Simulation summary

With DFT (r2SCAN), we obtain for Cr2Ti3Si3 (Cmcm) a net moment of 0.00 μB/atom.
With DFT (r2SCAN), we obtain for Sc3Mg2B4 (P-3m1) a net moment of 0.00 μB/atom.
With DFT (r2SCAN), we obtain for KCuBeTiSe3S (Ama2) a net moment of 0.00 μB/atom.
With DFT (PBEsol), we obtain for Nb3YO6 (Cm) a net moment of 0.00 μB/atom.